Calculated properties

According to r²SCAN, the (001) surface plane of Sc$_2$NiCuGa$_4$ in Amm2 (Ni-terminated, with 2 Ga beneath) has a work function of 4.43 eV.